Calculated properties

A neutral vacancy on the indium sublattice (site 1 of 2) in triclinic In2AlBSb4 [P1] (pure-element reservoirs, 32-atom supercell) was studied in SevenNet-l3i5 (machine-learned potential), where its E_f equals 0.52 eV. Within DFT-PBEsol, neutral antisite tellurium on the sulfur sublattice in monoclinic Cd2Zn2STe3 [Pm] (pure-element reservoirs, 32-atom supercell) is found to have an E_f of 0.68 eV. A neutral vacancy on the sulfur sublattice (site 4 of 5) in monoclinic TiMo3S5Se3 [Cm] (pure-element reservoirs, 24-atom supercell) was studied in HSE06+D3(BJ) (remark: doubtful: it includes the strain energy of another functional's geometry), where its E_f equals 4.02 eV. A neutral vacancy on the barium sublattice (next to 1 Ag and 2 Rh) in rhombohedral Ba8Rh3Ag [R-3m] (pure-element reservoirs, 24-atom supercell) was studied in DFT-PBEsol, where its E_f equals 1.28 eV. Within SevenNet-l3i5 (machine-learned potential), the neutral carbon interstitial in triclinic Sc2Hf2N3 [P-1] (pure-element reservoirs, 28-atom supercell) is found to have an E_f of -1.74 eV. Within DFT-HSE06, neutral interstitial iridium in cubic Y4Ir7Ge6 [Im-3m] (pure-element reservoirs, 34-atom supercell) (remark: doubtful: it includes the strain energy of another functional's geometry) is found to have an E_f of 3.74 eV. Within MS0, a neutral vacancy on the magnesium sublattice (next to 2 Al and 10 Mg) in hexagonal Mg14CuAl [P-6m2] (pure-element reservoirs, 48-atom supercell) (remark: doubtful: it includes the strain energy of another functional's geometry) is found to have an E_f of 0.85 eV. Neutral interstitial aluminum in tetragonal Sr4Mg3Al [P4/mmm] (pure-element reservoirs, 32-atom supercell) was studied in r2SCAN+SOC (remark: doubtful: it includes the strain energy of another functional's geometry), where its E_f equals 0.98 eV.